Computed values

We ran PBE+D3(BJ) on trigonal ReTiS3Se (space group P3m1) (ε_biax = -2% in the (0001) plane) and found that its out-of-plane strain normal to (0001) is 0.568 %. We ran PBEsol on rhombohedral CrAgS2 (space group R3m) (ε_biax = -1% in the (0001) plane) and found that its out-of-plane strain normal to (0001) is 0.800 %. When hexagonal Nb5TaN6 (space group P-6m2) (ε_biax = +1.2% in the (0001) plane) is calculated with PBE, the out-of-plane strain normal to (0001) is -0.605 %. We ran PBE+D3(BJ) on Mo4SSe4Te3 (space group P3m1) (+2% biaxial strain in the (0001) plane) and found that its out-of-plane strain normal to (0001) is -0.884 %. We ran PBE+D3(BJ) on trigonal ordered WS0.5Se1.5 (space group P3m1) (ε_biax = +1.5% in the (0001) plane) and found that its out-of-plane strain normal to (0001) is -0.543 %. When hexagonal Co3Ti3Si2Ge (space group P-6) (ε_biax = -2% in the (0001) plane) is calculated with PBE, the out-of-plane strain normal to (0001) is 1.931 %. When trigonal Al2NP (space group P3m1) (ε_biax = -1% in the (0001) plane) is calculated with r²SCAN, the out-of-plane strain normal to (0001) is 0.467 %. When rhombohedral Sr2SiCO6 (space group R32) (ε_biax = +3% in the (0001) plane) is calculated with PBE, the out-of-plane strain normal to (0001) is -3.860 %. We ran PBE on SiGe (space group P3m1) (+0.8% biaxial strain in the (0001) plane) and found that its out-of-plane strain normal to (0001) is -0.253 %. When trigonal Sn2TiS3Se3 (space group P3m1) (ε_biax = +2.4% in the (0001) plane) is calculated with PBE+D3(BJ), the out-of-plane strain normal to (0001) is -2.041 %. When trigonal InZnNiSb (space group P3m1) (ε_biax = +1.5% in the (0001) plane) is calculated with PBE, the out-of-plane strain normal to (0001) is -0.854 %. When trigonal InCu2ScO4 (space group P-3m1) (ε_biax = +2% in the (0001) plane) is calculated with PBEsol, the out-of-plane strain normal to (0001) is -1.184 %. We ran PBEsol on rhombohedral Al2Ga3As4Sb (space group R3m) (ε_biax = +2.4% in the (0001) plane) and found that its out-of-plane strain normal to (0001) is -1.144 %. We ran PBE on trigonal ordered In0.5Al0.5N (space group P3m1) (ε_biax = +1.5% in the (0001) plane) and found that its out-of-plane strain normal to (0001) is -0.827 %. We ran PBEsol on 2H-MnBaO3 (space group P6_3/mmc) (ε_biax = -0.75% in the (0001) plane) and found that its out-of-plane strain normal to (0001) is 0.149 %. When rhombohedral GeSb2Se2Te2 (space group R3m) (ε_biax = -0.8% in the (0001) plane) is calculated with rev-vdW-DF2, the out-of-plane strain normal to (0001) is 0.912 %. We ran PBE+D3(BJ) on trigonal Mo2W2S7Se (space group P3m1) (ε_biax = -1% in the (0001) plane) and found that its out-of-plane strain normal to (0001) is 0.355 %. When rhombohedral AlCo (space group R-3m) (ε_biax = -2% in the (0001) plane) is calculated with PBEsol, the out-of-plane strain normal to (0001) is 1.064 %. We ran PBEsol on rhombohedral Al2ScGaO6 (space group R3) (ε_biax = -0.75% in the (0001) plane) and found that its out-of-plane strain normal to (0001) is 0.549 %. We ran PBEsol on rhombohedral LaRbAsCl (space group R3m) (ε_biax = -0.5% in the (0001) plane) and found that its out-of-plane strain normal to (0001) is 0.447 %. We ran LDA on hexagonal Ru9Re (space group P-6m2) (ε_biax = +1% in the (0001) plane) and found that its out-of-plane strain normal to (0001) is -0.524 %. We ran r²SCAN on hexagonal Hf3CN2 (space group P6_322) (ε_biax = +1.6% in the (0001) plane) and found that its out-of-plane strain normal to (0001) is -0.479 %. When hexagonal MoW2N3 (space group P-6m2) (ε_biax = -1% in the (0001) plane) is calculated with PBEsol, the out-of-plane strain normal to (0001) is 0.656 %. We ran PBE+D3(BJ) on rhombohedral BiSbSTe2 (space group R3m) (ε_biax = +1.2% in the (0001) plane) and found that its out-of-plane strain normal to (0001) is -1.382 %.